formula	case	theory	remark	result
low-density non-crystalline InGaZnO4 (mass density 5.53 g/cm³)	O vacancy with one H 2.1 Å away (charge 0; as H on metal; the missing O was bonded to 2 In and 1 Zn; the metals nearest to the vacant site are In at 2.1 Å, In at 2.1 Å, Zn at 2.4 Å, Zn at 3.6 Å and Zn at 3.6 Å)	HSE06 on r2SCAN geometries	not checked against measurements; a learned potential made the glass; the structure isn't a minimum in HSE06; it may ionize in a larger cell; this form is never the stable one in HSE06	standard deviation of the whole ESR pattern from In, Ga and H hyperfine splittings 389.4 mT; standard deviation of the whole ESR pattern from In, Ga and H hyperfine splittings (without the nucleus that adds most) 149.4 mT; participation ratio of the spin (as a share of a cell of about 170 atoms) 0.043
amorphous phase of In-Ga-Zn-O with 1:1:4 cation stoichiometry	O vacancy holding one H (charge 0; as H on metal; the missing O was bonded to 2 Ga and 2 Zn; nearest metals Ga at 1.8 Å, Zn at 1.8 Å, Zn at 2.5 Å, Ga at 2.6 Å and Zn at 3.3 Å)	HSE06 on r2SCAN geometries	not checked against measurements; a learned potential made the glass; it may ionize in a larger cell; this form is never the stable one in HSE06	standard deviation of the whole ESR pattern from In, Ga and H hyperfine splittings 61.7 mT; standard deviation of the whole ESR pattern from In, Ga and H hyperfine splittings (without the nucleus that adds most) 8.4 mT; participation ratio of the spin (as a share of a cell of about 160 atoms) 0.042